Calculated properties

Calculations on the (001) surface of MgAl3SnN5 (P21) with DFT (r2SCAN) (remark: may be polar) yield a surface energy of 2.08 J/m².

With r2SCAN+rVV10, we obtain for a Hf6N7Na2(0001) slab (R-3m) a surface energy of 0.54 J/m².

With r2SCAN+rVV10, we obtain for a B2Ir9La4(01-13) slab (P-3m1) a surface energy of 2.16 J/m².

With r2SCAN+U, we obtain for a CdF16Mg4V3(101) slab (Imm2) (remark: may be polar) a surface energy of 0.80 J/m².

With r2SCAN+rVV10, we obtain for the (110) surface of BiHf7Si7BO32 (Pmm2) (remark: may be polar) a surface energy of 1.63 J/m².

Calculations on the (2-1-16) surface of PbMgO3 (R-3) with DFT (r2SCAN) yield a surface energy of 1.23 J/m².

Calculations on a Ca8O24TcTi7(011) slab (P-1) with DFT (r2SCAN) yield a surface energy of 1.29 J/m².

With DFT (r2SCAN), we obtain for a CLu5Si3(20-21) slab (P63/mcm) a surface energy of 1.41 J/m².

With DFT (r2SCAN), we obtain for the (001) surface of Na3BN2 (P21/c) a surface energy of 0.56 J/m².

Calculations on a Hf7N10Sc(10-3) slab (P1) with DFT (r2SCAN) yield a surface energy of 1.43 J/m².

Calculations on the (111) surface of Cs4Na2La2H3F9 (Pm-3m) with DFT (r2SCAN) (remark: may be polar) yield a surface energy of 0.48 J/m².

With r2SCAN+rVV10, we obtain for an ordered NaSe0.5S0.5(01-11) slab (P-3m1) a surface energy of 0.46 J/m².

With r2SCAN+rVV10, we obtain for a Si3Y(0001) slab (R-3m) a surface energy of 0.79 J/m².

With r2SCAN+rVV10, we obtain for the (320) surface of CuGaO2 (Pna21) a surface energy of 1.14 J/m².

Calculations on the (011) surface of CsCuHfSe2S (Cmcm) with DFT (r2SCAN) yield a surface energy of 0.37 J/m².

Calculations on the (310) surface of Nb5O4 (I4/m) with DFT (PBEsol) yield a surface energy of 0.71 J/m².